Computed values

When a (0001)-oriented C40 CrSi2 surface [P6222] (10.5 Å thick film) is calculated with PBEsol (remark: doubtful), the WF is 4.33 eV. In experiments on CrSi2 (P6222), the work function is 3.78 eV.